DFT results

1. Cd3 Mg1 P8 Si4 (P1): HSEsol static relative permittivity 10.8
2. CdZnP4 (Pc): HSEsol static relative permittivity 9.6